Computed values

Formula; Symmetry; observed; Method; Remark; net magnetic moment μ [μB per atom]
Ba3Ru2P4; Immm, no. 71; -; r2SCAN; -; 0.00
Ba2La2NiAs4; Pmmn, no. 59; -; r2SCAN; the magnetic order is undecided; 0.05
WP2Se7; P-1, no. 2; -; r2SCAN+rVV10; -; 0.00
U2Ir3Si; P63/mmc; -; r2SCAN; the magnetic order is undecided; 0.00
Ni2ZrS4; P2/m, no. 10; -; r2SCAN+rVV10; -; 0.00
L21 Co2HfAl; -; saturation moment per atom = 0.203 μB (at 4.2 or 5 K); r2SCAN; -; 0.00
FeCoRhSbAs4; P21/c; -; r2SCAN+rVV10; the magnetic order is undecided; 0.37
Li2CdGe; P63/mmc; -; r2SCAN+D4; -; 0.00
Cu2RhTiO6; P-1, no. 2; -; r2SCAN; -; 0.08
simple cubic Bi; -; -; r2SCAN+rVV10; -; 0.00
LiScAuAl; F-43m, no. 216; -; r2SCAN; -; 0.00
Nb2SeS2; P1, no. 1; -; r2SCAN+rVV10; -; 0.20
HgMoS2; R3m; -; r2SCAN+rVV10; -; 0.00
HfWO5; Pnma; -; r2SCAN+rVV10; -; 0.00
Cs6Fe9O16; R32, no. 155; -; r2SCAN+U; the magnetic order is undecided; 0.13
BaHfAg4; P6/mmm, no. 191; -; r2SCAN; -; 0.00